Calculated properties

Formula & Space group & Functional & Result \\
\hline
Y2Cu3Al & Fmmm, no. 69 & DFT-r2SCAN & ε_2^inter(0.5 eV) 92; ε_2^inter(0.75 eV) 55; ε_2^inter(1 eV) 31; ε_2^inter(1.25 eV) 20; ε_2^inter(1.5 eV) 16; ε_2^inter(2 eV) 7.1 \\
MgCrP2O7 & P-1, no. 2 & r2SCAN+U shifted to the HSE06 gap & static refractive index n(0) 1.63; optical permittivity ε_opt 2.66; refractive index at a wavelength of 589 nm 1.65; long-wavelength refractive-index anisotropy 0.030; double refraction for 589 nm light 0.031; V-number 67 \\
NiAlON & P4/nmm, no. 129 & DFT-r2SCAN & perceptual lightness L* 67; a* (CIELAB colour) -8; CIELAB b* 6; CIELAB chroma C* 10 \\
Ca7Pt2Ag2 & Imm2, no. 44 & DFT-r2SCAN & small-sphere absorption in water over the 400–700 nm range 42 μm²/μm³; small-sphere absorption in water over the 700–1350 nm range 5.2 μm²/μm³ \\
PuRe2SiC & Cmcm & DFT-r2SCAN & EFG tensor eigenvalue V_zz for C -3.42 ×10²¹ V/m²; asymmetry parameter of the electric field gradient at C 0.39 \\
Ba3Sn2Ge2 & Immm & DFT-r2SCAN & mean atoms-in-molecules (AIM) basin volume for Ba 31.6 Å3; mean atoms-in-molecules (AIM) basin volume for Sn 42.9 Å3; mean atoms-in-molecules (AIM) basin volume for Ge 30.8 Å3 \\
Cu3Au12In & P4/mmm, no. 123 & DFT-r2SCAN & wavelength of the dip in reflectivity 510 nm; R at the reflectance dip 45 % \\
TaRh4Zn3 & P4/mmm & DFT-r2SCAN & worst-axis resistivity scaling figure of merit ρ_0 × λ 27.2 ×10⁻¹⁶ Ω m² \\
titanium monosulphide & I4_1md, no. 109 & DFT-r2SCAN & bulk modulus K 150 GPa \\
Cs6Au5H & C2/m, no. 12 & DFT-r2SCAN & per-atom electron population of the occupied Cs(5p) states 6.0; centroid of the occupied Cs 5p PDOS (E_VBM = 0) -8.20 eV; per-atom electron population of the occupied Au(5d) states 10; centroid of the occupied Au 5d PDOS (E_VBM = 0) -1.84 eV; per-atom electron population of the occupied H(1s) states 1.6; centroid of the occupied H 1s PDOS (E_VBM = 0) -0.09 eV \\
ScMgNiRh & F-43m, no. 216 & DFT-r2SCAN & Bader partial charge averaged over Sc sites 1.53 e; Bader partial charge averaged over Mg sites 1.56 e; Bader partial charge averaged over Ni sites -1.16 e; Bader partial charge averaged over Rh sites -1.94 e \\
SrGa4Te7 & Pmn2_1, no. 31 & DFT-HSE06 & calculated E_gap 1.9 eV \\